Simulation summary

With RPBE//rev-vdW-DF2, we obtain for the elementary step SiH4(ads) → SiH3(ads) + H(ads) on CO-precovered (5.7 nm⁻²) δ-Ni2Si(100) with Ni termination, indexed in the b < a < c setting (1.05 nm² cell) (remark: the layer rearranges into a higher form than its reference, and a lower one may exist; it may split as it lands; no saddle was found on the path; the top lies below the separated reactants or products) an energy of the proposed path's top above the adsorbed reactant of 0.07 eV.

With r²SCAN+rVV10//rev-vdW-DF2, we obtain for the reaction Ru(C6H6)(chd)* → Ru(chd)* + C6H6* on Ru(10-15) (chd: 1,3-cyclohexadiene) (remark: the same calculation in rev-vdW-DF2 missed its lab check; an adsorbate's ring lies on the surface, and has nearly left its metal; no saddle, as the path falls straight to the products) an energy of the proposed path's top above the adsorbed reactant of 0.22 eV.

With r²SCAN+rVV10//rev-vdW-DF2, we obtain for the elementary step Zn(C2H5)2* → Zn(C2H5)* + C2H5* over Mo(110) at a (Cp) precoverage of 2.3 per nm² (1.75 nm² cell) (remark: the same calculation in rev-vdW-DF2 missed its lab check on clean surfaces' barriers; no saddle was found on the path) an energy of the proposed path's top above the adsorbed reactant of 0.06 eV and an energy of the proposed path's top relative to the gas-phase reactant of -1.75 eV.

Calculations on the dissociation of adsorbed SiHF3 into adsorbed SiF3 and H on Rh(100) with rev-vdW-DF2 (remark: this method missed its lab check; it probably has a faster way to split; no saddle was found on the path) yield an energy of the proposed path's top above the adsorbed reactant of 0.05 eV and an energy of the proposed path's top relative to the gas-phase reactant of -0.16 eV.

With r²SCAN+rVV10//rev-vdW-DF2, we obtain for TaCl5(ads) → TaCl4(ads) + Cl(ads) on Al3Ta(110) (Al termination, Al precoverage 17.2 nm⁻²) (1.4 nm² cell) (remark: the same calculation in rev-vdW-DF2 missed its lab check on clean surfaces' barriers; an adsorbed state may be short-lived; no saddle was found on the path) an energy of the proposed path's top above the adsorbed reactant of 0.18 eV.

With RPBE//rev-vdW-DF2, we obtain for SiH3CH3* → CH3* + SiH3* on Cl-precovered, Si-terminated CoSi2(111) (9.9 Cl/nm²) (1.12 nm² cell) (remark: the surface itself rearranges; the layer has a lower arrangement that the search missed; may include a further rebuilding of the surface; no saddle, and the path may rise further; the reactant is unbound in this method, so this means little) an energy of the proposed path's top above the adsorbed reactant of 3.45 eV.

Calculations on ligand dissociation over Al-terminated NiAl(100) (*Ni(CH3N(CH2)CH2CH2N(CH3)CH3) → *Ni + *CH3N(CH2)CH2CH2N(CH3)CH3) with optB88-vdW//rev-vdW-DF2 (remark: the same calculation in rev-vdW-DF2 missed its lab check; the barrier may be far too high, as the top wasn't joined to the reactant; no saddle, as the path falls straight to the products) yield an energy of the proposed path's top above the adsorbed reactant of 0.68 eV.

Calculations on O3(ads) → O2(ads) + O(ads) on acetylacetonate-covered Ir(111) (1.9 ligands/nm²) (1.61 nm² cell, acac: acetylacetonate) with r²SCAN+rVV10//rev-vdW-DF2 (remark: the same calculation in rev-vdW-DF2 missed its lab check on clean surfaces' barriers; an adsorbed state may be short-lived; it may split as it lands; no saddle was found on the path) yield an energy of the proposed path's top above the adsorbed reactant of 0.00 eV.

Calculations on the reaction AlCl3* → AlCl2* + Cl* on Al-terminated γ-TiAl(110) precovered with 8.8 CH3 per nm² (1.37 nm² cell) with r²SCAN+rVV10//rev-vdW-DF2 (remark: the same calculation in rev-vdW-DF2 missed its lab check on clean surfaces' barriers; the surface itself rearranges; the layer rearranges into a lower form than its reference; the layer has a lower arrangement that the search missed; counts from the reactant's rearranged layer; the search may have missed a lower arrangement of the layer; may include a further rebuilding of the surface; the layer is metastable; no saddle, and the path may rise further; the slab's lower magnetic state isn't used) yield an energy of the proposed path's top above the adsorbed reactant of 0.10 eV.

With RPBE//rev-vdW-DF2, we obtain for the dissociation of adsorbed BH2 into adsorbed BH and H on Pt(111) (remark: no saddle was found on the path) an energy of the proposed path's top above the adsorbed reactant of 0.00 eV.

Calculations on the reaction cyclo[C(CH3)CH(Si)CHCHCH]* → (MeCp)* + Si* on Sc/Si-terminated ScSi(010) (axes c < a < b) with r²SCAN+rVV10//rev-vdW-DF2 (remark: the same calculation in rev-vdW-DF2 missed its lab check; no saddle, as the path falls straight to the products) yield an energy of the proposed path's top above the adsorbed reactant of 0.11 eV.

Calculations on surface decomposition of SiHBr2* to SiHBr* + Br* on the Si termination of tetragonal-phase WSi2(112) with optB88-vdW//rev-vdW-DF2 (remark: the same calculation in rev-vdW-DF2 missed its lab check; no saddle, as the path falls straight to the products) yield an energy of the proposed path's top above the adsorbed reactant of 0.22 eV.

Calculations on cleavage of hydrogen from surface-bound SiH2Br2, with SiHBr2 and H both staying adsorbed, on Mo5Si3(110) terminated by silicon with r²SCAN+rVV10//rev-vdW-DF2 (remark: the same calculation in rev-vdW-DF2 missed its lab check; it probably has a faster way to split; no saddle was found on the path) yield an energy of the proposed path's top above the adsorbed reactant of 0.00 eV and an energy of the proposed path's top relative to the gas-phase reactant of -1.59 eV.

With r²SCAN+rVV10//rev-vdW-DF2, we obtain for H loss from SiH3CH3* to give SiH2CH3* and H* on the Si-terminated (10-12) facet of NbSi2 already carrying 9.1 Cl adatoms per nm² (1.53 nm² cell) (remark: the same calculation in rev-vdW-DF2 missed its lab check on clean surfaces' barriers; the surface itself rearranges; an adsorbed state may be short-lived; the layer has a lower arrangement that the search missed; the layer rearranges into a higher form than its reference, and a lower one may exist; the search may have missed a lower arrangement of the layer; may include a further rebuilding of the surface; the barrier may be far too high, as the top wasn't joined to the reactant; getting through the layer probably has a higher barrier; no saddle, as the path falls straight to the products) an energy of the proposed path's top above the adsorbed reactant of 0.52 eV.

Calculations on the reaction TaCp(NH)* → Ta(Cp)* + NH* on N-terminated ε-TaN(10-11) with optB88-vdW//rev-vdW-DF2 (remark: the same calculation in rev-vdW-DF2 missed its lab check; no saddle was found on the path) yield an energy of the proposed path's top above the adsorbed reactant of 0.46 eV.

With rev-vdW-DF2, we obtain for the reaction Hf(HN(CH3)2)(N(CH3)2)3(NH)* → Hf(N(CH3)2)3(NH)* + HN(CH3)2* on Hf/N-terminated HfN(100) (remark: this method missed its lab check; no saddle was found on the path) an energy of the proposed path's top above the adsorbed reactant of 0.61 eV.

With optB88-vdW//rev-vdW-DF2, we obtain for the MoSi2(112) surface reaction MoO2Cl2* → MoO2Cl* + Cl* (tetragonal structure, Si-terminated slab, 4.8 at./nm² of preadsorbed Cl) (1.24 nm² cell) (remark: the same calculation in rev-vdW-DF2 missed its lab check on clean surfaces' barriers; the surface itself rearranges; the layer rearranges into a higher form than its reference, and a lower one may exist; no saddle, as the path falls straight to the products; the top lies below the separated reactants or products) an energy of the proposed path's top above the adsorbed reactant of -0.13 eV and an energy of the proposed path's top relative to the gas-phase reactant of -2.33 eV.

With r²SCAN+rVV10//rev-vdW-DF2, we obtain for Zn(C2H5)2* dissociation into Zn(C2H5)* and C2H5* on Ni(111) (remark: the same calculation in rev-vdW-DF2 missed its lab check; it probably has a faster way to split; no saddle, as the path falls straight to the products) an energy of the proposed path's top above the adsorbed reactant of 0.06 eV and an energy of the proposed path's top relative to the gas-phase reactant of -1.42 eV.

Calculations on the reaction CoCp(CO)2* → CoCp(CO)* + CO* on Co/Si-terminated CoSi(100) precovered with 20.5 Co per nm² (1.56 nm² cell) with optB88-vdW//rev-vdW-DF2 (remark: the same calculation in rev-vdW-DF2 missed its lab check on clean surfaces' barriers; a pose with a barely broken bond is lower; an adsorbate's ring lies on the surface, and has nearly left its metal; an adsorbed state may be short-lived; it may split as it lands; no saddle was found on the path) yield an energy of the proposed path's top above the adsorbed reactant of 0.01 eV.

With optB88-vdW//rev-vdW-DF2, we obtain for SiH3N(CH3)2* → N(CH3)2* + SiH3* on the (111) face of NiSi, Ni/Si-terminated, with 1.9 acac nm⁻² preadsorbed (1.54 nm² cell, acac: acetylacetonate) (remark: the same calculation in rev-vdW-DF2 missed its lab check on clean surfaces' barriers; an adsorbed state may be short-lived; no saddle, and the path may rise further) an energy of the proposed path's top above the adsorbed reactant of 0.48 eV.